{"compound": "Mg3Hf4Zr2", "space_group": "P-1", "system": "at 1 GPa", "method": "HISS", "average volume per atom [A^3/atom]": 22.8}
{"compound": "Cu2 Mg1 S2", "space_group": "P-3m1, No. 164", "method": "rSCAN", "remark": "doubtful: it includes the strain energy of another functional's geometry", "heat of formation [eV/atom]": -0.76}